First-principles data

* MoAl15Bi8As8 in C2: r2SCAN+rVV10 formation energy from the elements -0.17 eV per atom
* SrNi4O8 in R-3m, start: r²SCAN: spin-polarised G0W0@r2SCAN energy of the lowest unoccupied d state above the CBM (G0W0 from r2SCAN) 0.00 eV
* HgAl2Se2 in R-3m, (0001)-oriented surface: r2SCAN+rVV10 (remark: from the mean of two faces 0.3 eV apart) depth of the conduction band minimum below the vacuum level in semilocal DFT 4.21 eV, ionisation energy I at the semilocal level 5.73 eV
* YAsTe in Pnma, (101)-oriented surface: band alignment in G0W0 (on r2SCAN's bands) ionisation energy of the most stable surface (G₀W₀) 4.71 eV, E_vac − E_CBM (G_0W_0) 4.13 eV
* NbBe8Sn3Si4As16 in I-4: r2SCAN formation energy from the elements -0.22 eV per atom
* Ti3C2P in P63/mmc, (10-12)-oriented surface: r2SCAN WF 3.46 eV
* RhTa3S6 in P6322: r2SCAN+rVV10 (remark: with most of the surface rearranged) elongation ratio of the Wulff shape 1, flatness of the Wulff polyhedron 1.51, percentage of total facet area from the dominant form in the equilibrium morphology 40 %, weighted surface energy of the Wulff shape 1.26 J/m², formation energy of a 5-nanometer particle -0.990 eV per atom, equilibrium morphology sphericity 0.92
* KEuAsSe3 in P21/c: r2SCAN+rVV10 volumetric mass density 4.99 g/cm^3, energy above the lowest-energy combination of other phases 32 meV/atom, cohesive energy 3.66 eV per atom
* RaLaAuS3 in Cmcm: r2SCAN+rVV10, without spin-orbit coupling, over all directions electron effective mass 0.34 m_0
* Fe2CoB2 in Cmmm, (111)-oriented surface, slab: large: r2SCAN energy of fluorine adsorption with the regularized-restored SCAN (r²SCAN) functional -0.665 eV
* ScCrO3 in Pnma, neutral Sc vacancy: r2SCAN change in net spin moment caused by a single vacancy 1.32 Bohr magnetons
* (H3O)4AgHfF12 in P-1: r2SCAN+rVV10 (remark: the magnetic order is undecided) largest local moment 0.39 Bohr magnetons, magnetisation μ_0M 0.04 T, FM stabilisation energy against the most favourable competing order 0.0 meV per magnetic atom
* Cs7NaPd4I24 in Cm: HSEsol volumetric mass density 5.09 g/cm^3, energy above the lowest-energy combination of other phases 16 meV/atom
* Hf2Ge in I4/mcm, (101)-oriented surface: r2SCAN+rVV10 WF 3.57 eV
* Sr2Pd2Sb in C2/c, (31-1)-oriented surface: r2SCAN+rVV10 WF 3.26 eV
* Mg16TeSe8S7 in I-42m: r2SCAN with spin-orbit coupling Rashba-like share of the spin pattern at the bottom of the conduction band (r2SCAN meta-GGA) 0.00 %, valence-band-edge valley splitting calculated with r²SCAN 0.000 meV